Calculated properties

At the DFT (PBEsol) level, Ge2 Ni1 Ru1 in P2₁/m ((001) in-plane biaxial strain of +2.4%, no out-of-plane cell relaxation) shows a density of states within about 0.2 eV of the Fermi energy of 0.438 states/eV per atom, a strain energy of 17.91 meV per atom and an average in-plane stress (tensile positive) of 8.492 GPa.
At the rev-vdW-DF2 level, Cu3PAs in P-6m2 shows a density of states within about 0.2 eV of the Fermi energy of 0.759 states/eV per atom.